Relaxed structures from a DFT study of a neutral Se atom on As's site in clean GaAs(001)-β2(2×4)

They can include metastable forms and reference structures, such as a clean host or a free molecule. Learned potentials proposed many of the starting structures, and made any amorphous part.

A slab (As87Ga76H24Se, net moment 1 μB), relaxed in r2SCAN+rVV10 with the first 56 atoms held:
188
Lattice="15.9741 0 0 0 15.9741 0 0 0 27.5" pbc="T T F"
H 0.833 0 6
H 3.16 0 6
H 7.154 0 6
H 8.82 0 6
H 11.147 0 6
H 15.141 0 6
H 3.16 3.994 6
H 4.827 3.994 6
H 7.154 3.994 6
H 11.147 3.994 6
H 12.814 3.994 6
H 15.141 3.994 6
H 0.833 7.987 6
H 3.16 7.987 6
H 7.154 7.987 6
H 8.82 7.987 6
H 11.147 7.987 6
H 15.141 7.987 6
H 3.16 11.981 6
H 4.827 11.981 6
H 7.154 11.981 6
H 11.147 11.981 6
H 12.814 11.981 6
H 15.141 11.981 6
As 1.997 0 6.994
As 5.99 0 6.994
As 9.984 0 6.994
As 13.977 0 6.994
As 1.997 3.994 6.994
As 5.99 3.994 6.994
As 9.984 3.994 6.994
As 13.977 3.994 6.994
As 1.997 7.987 6.994
As 5.99 7.987 6.994
As 9.984 7.987 6.994
As 13.977 7.987 6.994
As 1.997 11.981 6.994
As 5.99 11.981 6.994
As 9.984 11.981 6.994
As 13.977 11.981 6.994
Ga 1.997 1.997 8.406
Ga 5.99 1.997 8.406
Ga 9.984 1.997 8.406
Ga 13.977 1.997 8.406
Ga 1.997 5.99 8.406
Ga 5.99 5.99 8.406
Ga 9.984 5.99 8.406
Ga 13.977 5.99 8.406
Ga 1.997 9.984 8.406
Ga 5.99 9.984 8.406
Ga 9.984 9.984 8.406
Ga 13.977 9.984 8.406
Ga 1.997 13.977 8.406
Ga 5.99 13.977 8.406
Ga 9.984 13.977 8.406
Ga 13.977 13.977 8.406
As 0.019 2.021 9.823
As 4.007 1.957 9.828
As 8.014 2.025 9.829
As 12.002 1.952 9.824
As 0.02 5.959 9.814
As 4.014 6.023 9.813
As 8.006 5.95 9.813
As 12 6.03 9.814
As 4.011 9.943 9.82
As 12 9.94 9.816
As 0.02 10.009 9.816
As 8.009 10.012 9.82
As 0.02 13.957 9.814
As 4.013 14.028 9.813
As 8.006 13.957 9.814
As 12 14.029 9.814
Ga 0.098 3.994 11.249
Ga 4.029 3.997 11.198
Ga 12.041 3.995 11.182
Ga 0.051 7.981 11.212
Ga 8.041 7.973 11.202
Ga 0.102 11.986 11.234
Ga 4.044 11.993 11.172
Ga 8.095 11.992 11.241
Ga 12.037 11.987 11.165
Ga 0.046 15.972 11.231
Ga 8.057 15.971 11.227
Ga 12.094 -0.001 11.295
Ga 8.111 3.996 11.265
Ga 4.099 7.974 11.268
Ga 12.088 7.982 11.277
Ga 4.083 15.972 11.292
As 6.054 3.993 12.59
As 14.04 4 12.604
As 2.068 7.966 12.632
As 10.04 7.965 12.631
As 2.086 12.002 12.623
As 6.053 11.98 12.583
As 10.085 12.002 12.623
As 14.04 11.994 12.574
As 6.084 0 12.683
As 2.064 4.006 12.665
As 10.106 4.006 12.665
As 6.085 7.983 12.676
As 14.071 7.977 12.686
As 2.048 15.96 12.674
As 10.061 15.96 12.674
As 14.071 15.966 12.718
Ga 6.065 2.034 14.044
Ga 6.066 5.953 14.042
Ga 2.1 9.998 13.987
Ga 6.065 10.017 14.036
Ga 10.031 9.998 13.987
Ga 14.051 10.034 14.019
Ga 6.066 13.938 14.037
Ga 2.04 2.012 14.066
Ga 10.092 2.011 14.066
Ga 14.052 2.046 14.068
Ga 2.022 5.989 14.098
Ga 10.11 5.989 14.098
Ga 14.053 5.951 14.076
Ga 2.022 13.945 14.101
Ga 10.111 13.944 14.101
Ga 14.052 13.916 14.084
As 4.063 2.047 15.446
As 8.069 2.057 15.444
As 8.069 5.93 15.45
As 0.122 10.034 15.364
As 4.068 10.034 15.436
As 8.063 10.043 15.435
As 12.009 10.019 15.365
As 4.067 13.921 15.447
As 8.066 13.911 15.446
As 0.062 2.03 15.499
As 12.069 2.018 15.5
As 4.063 5.939 15.45
As 0.031 6.003 15.553
As 12.101 6.01 15.553
As 0.035 13.903 15.555
As 12.098 13.91 15.556
Ga 4.054 7.99 16.746
Ga 8.079 7.99 16.735
Ga 4.058 15.971 16.744
Ga 8.075 15.971 16.733
Ga 12.304 8.115 16.83
Ga 15.805 8.118 16.819
Ga 12.317 -0.001 16.875
Ga 15.791 0.001 16.865
Ga 4.114 3.991 16.959
Ga 8.021 3.991 16.967
Ga 12.185 3.991 16.972
Ga 15.922 3.993 16.981
Ga 12.214 11.857 16.962
Ga 15.894 11.86 16.971
Ga 4.118 11.976 16.956
Ga 8.017 11.976 16.964
As 1.963 8.004 18.092
As 6.069 7.991 18.076
As 10.165 8.004 18.09
As 1.973 15.97 18.09
As 6.069 15.971 18.077
As 10.156 15.97 18.087
As 2.074 3.991 18.415
As 10.064 3.991 18.417
As 14.058 8.701 18.434
As 2.08 11.969 18.396
As 10.058 11.969 18.398
As 14.058 0.03 18.53
Se 14.051 3.924 18.456
As 6.066 3.99 18.506
As 14.052 11.234 18.481
As 6.066 11.973 18.502
Ga 2.671 14.111 19.449
Ga 9.463 14.11 19.45
Ga 2.666 1.843 19.464
Ga 9.468 1.843 19.464
Ga 2.658 6.144 19.453
Ga 9.477 6.144 19.454
Ga 2.682 9.845 19.468
Ga 9.453 9.845 19.468
Ga 6.068 1.778 19.736
Ga 6.068 6.203 19.728
Ga 6.069 9.769 19.739
Ga 6.068 14.184 19.729
As 4.123 6.727 21.241
As 8.013 6.727 21.243
As 4.125 14.711 21.242
As 8.011 14.711 21.244
As 4.126 1.245 21.251
As 8.01 1.245 21.253
As 4.13 9.234 21.256
As 8.007 9.234 21.258

A slab (As87Ga76H24Se, net moment 1 μB), relaxed in r2SCAN+rVV10 with the first 56 atoms held:
188
Lattice="15.9741 0 0 0 15.9741 0 0 0 27.5" pbc="T T F"
H 0.833 0 6
H 3.16 0 6
H 7.154 0 6
H 8.82 0 6
H 11.147 0 6
H 15.141 0 6
H 3.16 3.994 6
H 4.827 3.994 6
H 7.154 3.994 6
H 11.147 3.994 6
H 12.814 3.994 6
H 15.141 3.994 6
H 0.833 7.987 6
H 3.16 7.987 6
H 7.154 7.987 6
H 8.82 7.987 6
H 11.147 7.987 6
H 15.141 7.987 6
H 3.16 11.981 6
H 4.827 11.981 6
H 7.154 11.981 6
H 11.147 11.981 6
H 12.814 11.981 6
H 15.141 11.981 6
As 1.997 0 6.994
As 5.99 0 6.994
As 9.984 0 6.994
As 13.977 0 6.994
As 1.997 3.994 6.994
As 5.99 3.994 6.994
As 9.984 3.994 6.994
As 13.977 3.994 6.994
As 1.997 7.987 6.994
As 5.99 7.987 6.994
As 9.984 7.987 6.994
As 13.977 7.987 6.994
As 1.997 11.981 6.994
As 5.99 11.981 6.994
As 9.984 11.981 6.994
As 13.977 11.981 6.994
Ga 1.997 1.997 8.406
Ga 5.99 1.997 8.406
Ga 9.984 1.997 8.406
Ga 13.977 1.997 8.406
Ga 1.997 5.99 8.406
Ga 5.99 5.99 8.406
Ga 9.984 5.99 8.406
Ga 13.977 5.99 8.406
Ga 1.997 9.984 8.406
Ga 5.99 9.984 8.406
Ga 9.984 9.984 8.406
Ga 13.977 9.984 8.406
Ga 1.997 13.977 8.406
Ga 5.99 13.977 8.406
Ga 9.984 13.977 8.406
Ga 13.977 13.977 8.406
As 0.02 2.018 9.823
As 4.009 1.955 9.831
As 8.014 2.021 9.831
As 12 1.953 9.826
As 0.02 5.96 9.812
As 4.016 6.029 9.809
As 8.004 5.956 9.806
As 11.999 6.034 9.813
As 4.007 9.946 9.827
As 12 9.942 9.822
As 0.02 10.007 9.822
As 8.014 10.016 9.828
As 0.02 13.953 9.811
As 4.015 14.023 9.808
As 8.004 13.95 9.809
As 11.999 14.027 9.811
Ga 0.098 3.994 11.244
Ga 4.032 4.006 11.188
Ga 8.105 4.005 11.249
Ga 12.043 4 11.179
Ga 0.049 7.976 11.22
Ga 8.049 7.971 11.199
Ga 0.101 11.987 11.239
Ga 4.033 11.999 11.184
Ga 12.042 11.992 11.173
Ga 0.048 15.966 11.228
Ga 8.052 15.959 11.224
Ga 4.081 7.973 11.273
Ga 12.102 7.981 11.281
Ga 8.102 11.998 11.253
Ga 4.092 15.96 11.288
Ga 12.091 15.969 11.294
As 2.074 4.018 12.648
As 6.061 3.976 12.591
As 14.04 4.002 12.596
As 10.047 7.971 12.642
As 2.074 12.015 12.643
As 6.051 11.989 12.58
As 10.095 12.023 12.638
As 14.043 12.004 12.584
As 10.088 4.012 12.652
As 2.057 7.95 12.655
As 6.086 8.002 12.665
As 14.075 7.966 12.703
As 2.059 15.938 12.658
As 10.052 15.943 12.662
As 6.087 15.971 12.686
As 14.071 15.956 12.709
Ga 2.093 2.004 14.005
Ga 10.052 2.002 14.024
Ga 14.045 2.039 14.045
Ga 5.986 5.963 13.983
Ga 2.093 9.998 13.99
Ga 6.052 10.032 14.033
Ga 10.047 10.013 13.987
Ga 14.058 10.036 14.016
Ga 6.063 2.02 14.065
Ga 14.054 5.933 14.096
Ga 1.999 5.966 14.133
Ga 10.208 5.986 14.083
Ga 6.071 13.938 14.051
Ga 14.051 13.925 14.103
Ga 2.005 13.957 14.141
Ga 10.129 13.96 14.145
As 0.117 2.041 15.383
As 12.017 2.02 15.408
Se 8.061 5.917 15.439
As 0.119 10.032 15.371
As 4.063 10.033 15.433
As 12.021 10.028 15.362
As 8.061 10.056 15.409
As 4.064 2.031 15.451
As 8.068 2.046 15.451
As 4.061 5.921 15.475
As 4.068 13.921 15.458
As 8.069 13.923 15.462
As 0.004 5.946 15.614
As 12.132 5.951 15.625
As 0.005 13.941 15.612
As 12.128 13.95 15.611
Ga 4.046 7.991 16.741
Ga 8.108 0.001 16.792
Ga 15.799 0.118 16.842
Ga 8.077 8.051 16.758
Ga 12.302 8.117 16.818
Ga 15.808 8.106 16.822
Ga 4.062 15.963 16.774
Ga 12.256 0.098 16.889
Ga 12.175 3.86 17.022
Ga 15.888 3.861 17.003
Ga 4.125 3.96 16.982
Ga 12.209 11.86 16.976
Ga 15.896 11.857 16.987
Ga 4.122 11.972 16.961
Ga 8.023 11.98 16.968
Ga 8.054 3.859 17.102
As 1.964 0.008 18.103
As 1.966 7.991 18.097
As 6.065 7.954 18.066
As 10.162 8.004 18.065
As 6.076 15.966 18.096
As 10.153 0.06 18.155
As 2.084 3.96 18.41
As 14.052 8.692 18.433
As 2.083 11.961 18.397
As 10.063 11.972 18.396
As 14.051 0.704 18.456
As 14.046 3.231 18.514
As 10.075 3.939 18.467
As 6.06 3.952 18.542
As 14.049 11.218 18.492
As 6.07 11.963 18.498
Ga 2.674 6.112 19.436
Ga 9.484 6.112 19.395
Ga 2.664 14.11 19.449
Ga 9.466 14.127 19.442
Ga 2.666 1.832 19.511
Ga 2.697 9.837 19.461
Ga 9.456 9.853 19.455
Ga 6.092 6.173 19.735
Ga 6.096 9.755 19.717
Ga 6.075 14.171 19.745
Ga 6.116 1.732 19.799
Ga 9.892 1.813 19.877
As 4.138 6.71 21.222
As 8.051 6.712 21.209
As 4.161 9.215 21.235
As 8.025 9.217 21.246
As 4.114 14.681 21.247
As 4.122 1.215 21.279
As 7.998 1.188 21.323
As 8.012 14.66 21.26

A slab (As87Ga76H24Se, net moment 1 μB), relaxed in r2SCAN+rVV10 with the first 56 atoms held:
188
Lattice="15.9741 0 0 0 15.9741 0 0 0 27.5" pbc="T T F"
H 0.833 0 6
H 3.16 0 6
H 7.154 0 6
H 8.82 0 6
H 11.147 0 6
H 15.141 0 6
H 3.16 3.994 6
H 4.827 3.994 6
H 7.154 3.994 6
H 11.147 3.994 6
H 12.814 3.994 6
H 15.141 3.994 6
H 0.833 7.987 6
H 3.16 7.987 6
H 7.154 7.987 6
H 8.82 7.987 6
H 11.147 7.987 6
H 15.141 7.987 6
H 3.16 11.981 6
H 4.827 11.981 6
H 7.154 11.981 6
H 11.147 11.981 6
H 12.814 11.981 6
H 15.141 11.981 6
As 1.997 0 6.994
As 5.99 0 6.994
As 9.984 0 6.994
As 13.977 0 6.994
As 1.997 3.994 6.994
As 5.99 3.994 6.994
As 9.984 3.994 6.994
As 13.977 3.994 6.994
As 1.997 7.987 6.994
As 5.99 7.987 6.994
As 9.984 7.987 6.994
As 13.977 7.987 6.994
As 1.997 11.981 6.994
As 5.99 11.981 6.994
As 9.984 11.981 6.994
As 13.977 11.981 6.994
Ga 1.997 1.997 8.406
Ga 5.99 1.997 8.406
Ga 9.984 1.997 8.406
Ga 13.977 1.997 8.406
Ga 1.997 5.99 8.406
Ga 5.99 5.99 8.406
Ga 9.984 5.99 8.406
Ga 13.977 5.99 8.406
Ga 1.997 9.984 8.406
Ga 5.99 9.984 8.406
Ga 9.984 9.984 8.406
Ga 13.977 9.984 8.406
Ga 1.997 13.977 8.406
Ga 5.99 13.977 8.406
Ga 9.984 13.977 8.406
Ga 13.977 13.977 8.406
As 0.02 2.018 9.822
As 4.007 1.955 9.828
As 8.014 2.021 9.828
As 12 1.953 9.824
As 0.02 5.967 9.812
As 4.016 6.035 9.809
As 8.004 5.962 9.806
As 11.999 6.039 9.812
As 4.009 9.945 9.831
As 12 9.942 9.824
As 0.02 10.008 9.823
As 8.014 10.015 9.831
As 0.02 13.947 9.811
As 8.004 13.944 9.809
As 4.015 14.017 9.807
As 12 14.022 9.811
Ga 0.1 3.998 11.236
Ga 4.027 4.008 11.179
Ga 8.103 4.008 11.24
Ga 12.045 4.004 11.172
Ga 0.047 7.982 11.225
Ga 8.051 7.973 11.208
Ga 0.099 11.984 11.246
Ga 4.037 11.996 11.191
Ga 12.04 11.989 11.18
Ga 0.049 15.962 11.222
Ga 8.049 15.955 11.215
Ga 4.087 7.975 11.283
Ga 12.099 7.983 11.289
Ga 8.105 11.995 11.261
Ga 4.087 15.957 11.279
Ga 12.093 15.966 11.287
As 2.073 4.024 12.643
As 6.057 3.978 12.578
As 10.087 4.019 12.641
As 14.043 4.012 12.586
As 2.075 12.012 12.647
As 6.055 11.982 12.592
As 10.097 12.016 12.649
As 14.04 11.995 12.594
As 2.058 7.957 12.659
As 6.093 8.002 12.682
As 10.047 7.976 12.656
As 14.072 7.975 12.711
As 2.057 15.934 12.654
As 10.051 15.935 12.65
As 14.073 15.949 12.701
As 6.082 15.965 12.671
Ga 2.092 2.005 13.99
Ga 6.05 2.016 14.036
Ga 10.047 2.001 13.991
Ga 14.058 2.041 14.016
Ga 5.984 5.952 13.987
Ga 2.094 10.001 14.005
Ga 10.054 10.013 14.019
Ga 14.044 10.037 14.046
Ga 6.071 13.942 14.049
Ga 14.054 5.938 14.094
Ga 1.997 5.971 14.13
Ga 10.209 5.982 14.085
Ga 6.064 10.031 14.062
Ga 14.051 13.921 14.105
Ga 2.006 13.955 14.143
Ga 10.129 13.961 14.146
As 0.119 2.043 15.372
As 4.061 2.034 15.435
As 8.06 2.046 15.413
As 12.022 2.026 15.364
As 0.118 10.036 15.383
As 4.066 10.038 15.449
As 12.017 10.027 15.408
As 8.071 10.063 15.443
As 4.056 5.936 15.472
Se 8.061 5.932 15.451
As 4.069 13.912 15.46
As 8.068 13.906 15.459
As 0.003 5.957 15.612
As 12.134 5.963 15.623
As 0.006 13.935 15.613
As 12.129 13.937 15.613
Ga 8.086 15.969 16.736
Ga 12.301 0.112 16.826
Ga 15.812 0.117 16.825
Ga 4.054 7.998 16.76
Ga 8.117 8.088 16.843
Ga 15.8 8.113 16.839
Ga 4.057 15.964 16.751
Ga 12.263 8.105 16.876
Ga 8.012 3.899 17.012
Ga 12.208 3.855 16.97
Ga 15.893 3.869 16.984
Ga 4.109 3.968 16.956
Ga 12.165 11.868 17.036
Ga 15.886 11.856 17.007
Ga 4.133 11.973 16.986
Ga 8.053 11.977 17.02
As 1.968 0.005 18.099
As 10.172 0.02 18.082
As 1.966 8.005 18.099
As 6.069 7.969 18.087
As 6.076 15.962 18.073
As 10.166 8.043 18.155
As 14.056 0.707 18.432
As 2.079 3.976 18.399
As 10.059 3.986 18.394
As 2.084 11.958 18.41
As 14.047 3.233 18.492
As 6.05 3.982 18.505
As 14.051 8.692 18.455
As 14.044 11.218 18.514
As 6.081 11.949 18.524
As 10.055 11.923 18.456
Ga 2.668 6.129 19.438
Ga 9.454 6.141 19.438
Ga 2.673 14.106 19.447
Ga 9.502 14.096 19.405
Ga 2.687 1.847 19.469
Ga 9.467 1.847 19.47
Ga 2.67 9.835 19.505
Ga 6.085 1.76 19.734
Ga 6.089 14.168 19.727
Ga 6.081 6.19 19.751
Ga 6.13 9.742 19.775
Ga 9.918 9.815 19.882
As 4.117 6.704 21.238
As 4.138 14.707 21.231
As 8.049 14.699 21.209
As 4.144 1.241 21.252
As 8.019 1.231 21.254
As 8.015 6.688 21.261
As 4.14 9.211 21.259
As 8 9.187 21.305

A slab (As87Ga76H24Se, net moment 1 μB), relaxed in r2SCAN+rVV10 with the first 56 atoms held:
188
Lattice="15.9741 0 0 0 15.9741 0 0 0 27.5" pbc="T T F"
H 0.833 0 6
H 3.16 0 6
H 7.154 0 6
H 8.82 0 6
H 11.147 0 6
H 15.141 0 6
H 3.16 3.994 6
H 4.827 3.994 6
H 7.154 3.994 6
H 11.147 3.994 6
H 12.814 3.994 6
H 15.141 3.994 6
H 0.833 7.987 6
H 3.16 7.987 6
H 7.154 7.987 6
H 8.82 7.987 6
H 11.147 7.987 6
H 15.141 7.987 6
H 3.16 11.981 6
H 4.827 11.981 6
H 7.154 11.981 6
H 11.147 11.981 6
H 12.814 11.981 6
H 15.141 11.981 6
As 1.997 0 6.994
As 5.99 0 6.994
As 9.984 0 6.994
As 13.977 0 6.994
As 1.997 3.994 6.994
As 5.99 3.994 6.994
As 9.984 3.994 6.994
As 13.977 3.994 6.994
As 1.997 7.987 6.994
As 5.99 7.987 6.994
As 9.984 7.987 6.994
As 13.977 7.987 6.994
As 1.997 11.981 6.994
As 5.99 11.981 6.994
As 9.984 11.981 6.994
As 13.977 11.981 6.994
Ga 1.997 1.997 8.406
Ga 5.99 1.997 8.406
Ga 9.984 1.997 8.406
Ga 13.977 1.997 8.406
Ga 1.997 5.99 8.406
Ga 5.99 5.99 8.406
Ga 9.984 5.99 8.406
Ga 13.977 5.99 8.406
Ga 1.997 9.984 8.406
Ga 5.99 9.984 8.406
Ga 9.984 9.984 8.406
Ga 13.977 9.984 8.406
Ga 1.997 13.977 8.406
Ga 5.99 13.977 8.406
Ga 9.984 13.977 8.406
Ga 13.977 13.977 8.406
As 12.001 1.949 9.823
As 0.02 2.019 9.822
As 4.008 1.952 9.829
As 8.014 2.02 9.83
As 0.02 5.966 9.812
As 4.015 6.03 9.806
As 8.004 5.954 9.805
As 11.999 6.033 9.811
As 4.008 9.947 9.829
As 12 9.943 9.824
As 0.019 10.012 9.823
As 8.013 10.015 9.827
As 0.02 13.954 9.813
As 4.017 14.021 9.811
As 8.004 13.95 9.809
As 11.998 14.024 9.815
Ga 0.101 3.997 11.24
Ga 4.034 4.005 11.182
Ga 12.042 3.996 11.173
Ga 0.048 7.984 11.221
Ga 8.048 7.971 11.196
Ga 0.098 11.99 11.245
Ga 4.032 11.998 11.188
Ga 8.105 11.997 11.247
Ga 12.042 11.989 11.179
Ga 0.048 15.967 11.229
Ga 8.052 15.957 11.226
Ga 8.103 4.002 11.253
Ga 4.081 7.973 11.272
Ga 12.101 7.981 11.28
Ga 4.093 15.96 11.289
Ga 12.091 15.967 11.295
As 2.075 4.025 12.641
As 6.051 3.984 12.579
As 10.096 4.015 12.638
As 14.043 4.007 12.585
As 10.045 7.931 12.638
As 2.075 12.022 12.649
As 6.062 11.997 12.591
As 14.039 12.01 12.597
As 2.058 7.96 12.654
As 6.087 7.964 12.663
As 14.073 7.973 12.704
As 10.087 12.031 12.653
As 2.059 15.943 12.659
As 10.052 15.936 12.666
As 6.088 15.968 12.688
As 14.072 15.954 12.71
Ga 10.111 9.983 13.934
Ga 2.098 2.014 14.002
Ga 10.034 2.01 14.008
Ga 14.049 2.044 14.032
Ga 6.053 5.937 14.032
Ga 2.097 10.006 13.995
Ga 5.998 10.005 13.982
Ga 14.051 10.039 14.025
Ga 6.071 2.031 14.051
Ga 14.058 5.935 14.088
Ga 2.001 5.973 14.126
Ga 10.141 5.956 14.128
Ga 6.066 13.947 14.067
Ga 14.043 13.932 14.12
Ga 2.001 13.967 14.147
Ga 10.147 13.968 14.171
As 0.118 2.05 15.375
As 4.071 2.047 15.441
As 8.065 2.043 15.446
As 12.014 2.028 15.38
As 4.061 5.936 15.448
As 8.065 5.913 15.425
As 0.12 10.041 15.377
As 12.015 10.031 15.394
Se 8.061 10.052 15.423
As 4.07 10.048 15.456
As 4.064 13.937 15.468
As 8.072 13.918 15.471
As 0.008 5.956 15.602
As 12.134 5.951 15.596
As 0.003 13.949 15.621
As 12.133 13.959 15.648
Ga 4.047 7.986 16.739
Ga 4.064 0.013 16.774
Ga 15.802 0.134 16.841
Ga 8.078 7.926 16.762
Ga 12.304 8.091 16.819
Ga 15.81 8.108 16.819
Ga 8.11 15.972 16.794
Ga 12.246 0.145 16.896
Ga 12.21 3.867 16.979
Ga 15.894 3.877 16.988
Ga 4.122 3.989 16.959
Ga 8.023 3.98 16.968
Ga 12.167 11.862 17.027
Ga 15.891 11.864 17
Ga 4.129 12.001 16.983
Ga 8.057 12.101 17.113
As 1.965 0.02 18.102
As 6.078 0.011 18.097
As 1.967 8.01 18.094
As 6.064 8.024 18.067
As 10.164 7.997 18.068
As 10.15 15.935 18.158
As 2.083 3.986 18.395
As 10.062 3.972 18.397
As 14.053 8.682 18.43
As 2.083 11.987 18.408
As 14.055 0.726 18.453
As 14.052 3.252 18.501
As 6.069 3.99 18.497
As 14.045 11.209 18.499
As 6.059 12.002 18.547
As 10.075 12.015 18.477
Ga 2.675 6.133 19.431
Ga 9.48 6.115 19.427
Ga 9.466 9.86 19.425
Ga 9.443 1.84 19.471
Ga 2.682 1.861 19.477
Ga 2.69 9.857 19.463
Ga 2.647 14.138 19.484
Ga 6.093 6.205 19.7
Ga 6.073 1.789 19.763
Ga 6.091 9.786 19.755
Ga 6.119 14.229 19.787
Ga 9.93 14.162 19.88
As 4.15 6.728 21.21
As 8.03 6.725 21.22
As 4.142 9.234 21.245
As 8.043 9.229 21.232
As 4.12 1.265 21.272
As 8 1.289 21.288
As 4.112 14.731 21.257
As 8.004 14.762 21.306

A slab (As87Ga76H24Se, net moment 1 μB), relaxed in r2SCAN+rVV10 with the first 56 atoms held:
188
Lattice="15.9741 0 0 0 15.9741 0 0 0 27.5" pbc="T T F"
H 0.833 0 6
H 3.16 0 6
H 7.154 0 6
H 8.82 0 6
H 11.147 0 6
H 15.141 0 6
H 3.16 3.994 6
H 4.827 3.994 6
H 7.154 3.994 6
H 11.147 3.994 6
H 12.814 3.994 6
H 15.141 3.994 6
H 0.833 7.987 6
H 3.16 7.987 6
H 7.154 7.987 6
H 8.82 7.987 6
H 11.147 7.987 6
H 15.141 7.987 6
H 3.16 11.981 6
H 4.827 11.981 6
H 7.154 11.981 6
H 11.147 11.981 6
H 12.814 11.981 6
H 15.141 11.981 6
As 1.997 0 6.994
As 5.99 0 6.994
As 9.984 0 6.994
As 13.977 0 6.994
As 1.997 3.994 6.994
As 5.99 3.994 6.994
As 9.984 3.994 6.994
As 13.977 3.994 6.994
As 1.997 7.987 6.994
As 5.99 7.987 6.994
As 9.984 7.987 6.994
As 13.977 7.987 6.994
As 1.997 11.981 6.994
As 5.99 11.981 6.994
As 9.984 11.981 6.994
As 13.977 11.981 6.994
Ga 1.997 1.997 8.406
Ga 5.99 1.997 8.406
Ga 9.984 1.997 8.406
Ga 13.977 1.997 8.406
Ga 1.997 5.99 8.406
Ga 5.99 5.99 8.406
Ga 9.984 5.99 8.406
Ga 13.977 5.99 8.406
Ga 1.997 9.984 8.406
Ga 5.99 9.984 8.406
Ga 9.984 9.984 8.406
Ga 13.977 9.984 8.406
Ga 1.997 13.977 8.406
Ga 5.99 13.977 8.406
Ga 9.984 13.977 8.406
Ga 13.977 13.977 8.406
As 0.019 2.024 9.822
As 4.008 1.959 9.828
As 8.014 2.026 9.83
As 12.001 1.954 9.823
As 0.02 5.964 9.813
As 4.017 6.031 9.81
As 8.004 5.954 9.809
As 11.998 6.034 9.813
As 4.009 9.941 9.83
As 12 9.937 9.824
As 0.02 10.005 9.823
As 8.013 10.008 9.827
As 0.02 13.953 9.812
As 4.015 14.021 9.807
As 8.004 13.951 9.806
As 11.999 14.024 9.813
Ga 0.099 4 11.247
Ga 4.038 4.009 11.192
Ga 12.04 3.999 11.181
Ga 0.047 7.978 11.226
Ga 8.05 7.968 11.206
Ga 0.1 11.985 11.238
Ga 4.027 11.995 11.179
Ga 8.103 11.993 11.238
Ga 12.045 11.986 11.171
Ga 0.048 15.971 11.223
Ga 8.049 15.961 11.216
Ga 8.105 4.005 11.262
Ga 4.087 7.972 11.283
Ga 12.098 7.978 11.289
Ga 4.087 15.963 11.278
Ga 12.093 15.97 11.288
As 2.076 4.028 12.647
As 6.055 3.991 12.593
As 14.041 4.016 12.594
As 2.074 12.016 12.643
As 6.057 11.995 12.576
As 10.086 12.024 12.638
As 14.042 11.998 12.587
As 6.081 0.001 12.671
As 10.097 4.023 12.651
As 10.044 7.927 12.655
As 2.058 7.951 12.66
As 6.094 7.963 12.681
As 14.072 7.962 12.711
As 2.058 15.949 12.653
As 10.051 15.944 12.651
As 14.072 15.962 12.703
Ga 10.112 9.988 13.937
Ga 2.099 2.016 14.003
Ga 6.07 2.026 14.05
Ga 10.036 2.007 14.007
Ga 14.049 2.05 14.034
Ga 2.094 10 13.992
Ga 5.995 10.016 13.985
Ga 14.051 10.031 14.023
Ga 6.05 13.951 14.034
Ga 6.067 5.937 14.063
Ga 14.044 5.934 14.118
Ga 2.001 5.97 14.145
Ga 14.058 13.929 14.09
Ga 1.999 13.967 14.128
Ga 10.142 13.97 14.133
Ga 10.147 5.955 14.163
As 12.014 2.042 15.382
As 0.119 2.052 15.377
As 4.072 2.056 15.444
As 8.065 2.064 15.443
As 0.118 10.035 15.376
Se 8.061 10.037 15.433
As 12.016 10.014 15.393
As 4.059 13.934 15.45
As 8.063 13.922 15.427
As 4.065 5.93 15.465
As 8.075 5.907 15.462
As 4.065 10.031 15.454
As 0.005 5.952 15.619
As 12.131 5.952 15.642
As 0.007 13.947 15.605
As 12.135 13.952 15.601
Ga 4.057 0.012 16.75
Ga 8.085 0.007 16.734
Ga 12.303 0.122 16.833
Ga 15.81 0.127 16.828
Ga 8.117 7.892 16.845
Ga 4.056 7.977 16.762
Ga 15.805 8.111 16.833
Ga 12.257 8.106 16.877
Ga 12.161 3.851 17.036
Ga 15.891 3.869 17.005
Ga 4.134 3.989 16.987
Ga 8.055 3.984 17.023
Ga 12.21 11.872 16.975
Ga 15.893 11.866 16.984
Ga 4.11 11.991 16.954
Ga 8.01 12.066 17.018
As 1.969 0.021 18.097
As 6.075 0.015 18.073
As 10.17 0.005 18.083
As 1.965 7.998 18.098
As 6.069 8.008 18.09
As 10.166 7.954 18.157
As 14.059 0.7 18.442
As 2.084 3.989 18.408
As 14.053 8.703 18.441
As 2.08 11.971 18.397
As 10.057 11.96 18.398
As 14.049 3.225 18.509
As 6.082 4.004 18.525
As 10.056 4.023 18.457
As 14.047 11.231 18.492
As 6.047 11.97 18.507
Ga 9.478 1.872 19.434
Ga 2.676 14.122 19.436
Ga 9.468 14.122 19.434
Ga 2.689 1.863 19.475
Ga 2.642 6.135 19.481
Ga 2.686 9.842 19.466
Ga 9.434 9.826 19.468
Ga 6.087 1.791 19.745
Ga 6.08 14.2 19.716
Ga 6.135 6.218 19.76
Ga 6.078 9.768 19.772
Ga 9.928 6.152 19.86
As 8.038 1.243 21.233
As 4.13 6.732 21.233
As 4.135 14.704 21.231
As 8.022 14.712 21.233
As 4.144 1.238 21.254
As 8.007 6.76 21.291
As 4.121 9.238 21.263
As 8.005 9.259 21.288
